Computed values

SnBeSb$_{2}$ (space group I$\bar{4}$2d) was studied in r2SCAN+rVV10, where its ΔE$_{f}$ equals -0.03 eV per atom. Hg$_{6}$LuCa (space group P$\bar{6}$m2) was studied in r²SCAN, where its ΔE$_{f}$ equals -0.37 eV per atom. Y$_{2}$O$_{2}$Te (space group C2/c) was studied in HSE06, where its ΔE$_{f}$ equals -3.15 eV per atom. 1T-SnSe$_{2}$ was studied in HSE06+D3, where its ΔE$_{f}$ equals -0.45 eV per atom. Experiment gives SnSe2 (P-3m1) a formation enthalpy of -124.7 kJ/mol, or -0.4308 eV/atom (298 K). Be$_{3}$Fe (space group Pm$\bar{3}$m) was studied in r²SCAN, where its ΔE$_{f}$ equals -0.16 eV per atom. LaTlSe$_{2}$ (space group R$\bar{3}$m) was studied in r²SCAN, where its ΔE$_{f}$ equals -1.67 eV per atom. Within HSE06, HgAg$_{2}$SiSe$_{3}$S (space group Pmn2$_{1}$) is found to have a ΔE$_{f}$ of -0.40 eV per atom. Within r²SCAN, La4GeTe3 (space group I4/mmm) is found to have a ΔE$_{f}$ of -1.69 eV per atom. Within r2SCAN+rVV10, InMg$_{2}$AgTe$_{4}$ (space group I$\bar{4}$2m) is found to have a ΔE$_{f}$ of -0.67 eV per atom. Within r2SCANh, ZrSi$_{2}$O$_{6}$ (space group C2/c) is found to have a ΔE$_{f}$ of -3.26 eV per atom. VNaO$_{2}$F$_{2}$ (space group P2/c) was studied in r²SCAN, where its ΔE$_{f}$ equals -2.82 eV per atom. Within r²SCAN, CuRhZr (space group Cmcm) is found to have a ΔE$_{f}$ of -0.58 eV per atom. Within r2SCAN+rVV10, BaAg2GeTe4 (space group I222) is found to have a ΔE$_{f}$ of -0.59 eV per atom. Rb$_{3}$BP$_{2}$ (space group C2/c) was studied in r²SCAN, where its ΔE$_{f}$ equals -0.54 eV per atom. Within HSE06, Ta$_{4}$Ag$_{2}$O$_{11}$ (space group R$\bar{3}$c) is found to have a ΔE$_{f}$ of -2.46 eV per atom. Sr$_{6}$ScAlB$_{6}$O$_{18}$ (space group R$\bar{3}$) was studied in r2SCANh, where its ΔE$_{f}$ equals -3.16 eV per atom. InNaS$_{2}$ (space group R$\bar{3}$m) was studied in r2SCAN+rVV10, where its ΔE$_{f}$ equals -1.12 eV per atom. Within r²SCAN, GaIn$_{7}$O$_{12}$ (space group C2/c) is found to have a ΔE$_{f}$ of -1.86 eV per atom. Sc$_{5}$AgS$_{8}$ (space group F$\bar{4}$3m) was studied in r²SCAN, where its ΔE$_{f}$ equals -1.95 eV per atom. Within r2SCAN+rVV10, Al$_{2}$S$_{3}$ (space group R$\bar{3}$c) is found to have a ΔE$_{f}$ of -1.23 eV per atom. Experimentally, Al2S3 (P61) has a formation enthalpy of -172.9 kcal/mol, or -1.5 eV/atom (298 K, combustion microbomb calorimetry). BaNaSi (space group Cmcm) was studied in r2SCAN+rVV10, where its ΔE$_{f}$ equals -0.34 eV per atom. Within r²SCAN, AgPd$_{2}$Ba$_{6}$ (space group P$\bar{3}$1m) is found to have a ΔE$_{f}$ of -0.35 eV per atom. TbCu6Al6 (space group Immm) was studied in r²SCAN, where its ΔE$_{f}$ equals -0.39 eV per atom. RhMn$_{8}$ (space group I4/mmm) was studied in r²SCAN, where its ΔE$_{f}$ equals -0.12 eV per atom. AlLaBaO$_{4}$ (space group P2$_{1}$2$_{1}$2$_{1}$) was studied in r²SCAN, where its ΔE$_{f}$ equals -3.41 eV per atom. Within r²SCAN, RuY$_{2}$NaO$_{6}$ (space group P2$_{1}$/c) is found to have a ΔE$_{f}$ of -2.65 eV per atom. Within r²SCAN, Nb$_{3}$P (space group I$\bar{4}$) is found to have a ΔE$_{f}$ of -0.70 eV per atom. Within r²SCAN, Al$_{2}$CaSi$_{6}$O$_{16}$ (space group P1) is found to have a ΔE$_{f}$ of -3.12 eV per atom. As measured, Al2CaSi6O16 (phase not stated) has a formation enthalpy of -1828 kcal/mol (298 K). Within r2SCAN+rVV10, anti-Ruddlesden-Popper Sr$_{4}$Sb$_{2}$O is found to have a ΔE$_{f}$ of -1.84 eV per atom. Dy$_{5}$As$_{4}$S (space group I4/m) was studied in r²SCAN, where its ΔE$_{f}$ equals -1.95 eV per atom. La2Bi4O9 (space group C2) was studied in r²SCAN, where its ΔE$_{f}$ equals -2.09 eV per atom. Ni$_{7}$YO$_{12}$ (space group Im$\bar{3}$) was studied in r²SCAN, where its ΔE$_{f}$ equals -1.40 eV per atom.